Computed values

CaMgPt2Al (No. 119) / DFT-r2SCAN / formation enthalpy -0.97 eV atom⁻¹